- B-decorated Σ9 (221)[1-10] symmetric tilt grain boundary in fcc Rh, interstitial solute, areal density 4.62 nm⁻²: DFT-r2SCAN shortest B-Rh distance 2.10 Å, Bader charge of the B solute 0.21 e, expansion normal to the boundary, relative to the clean one 0.17 Å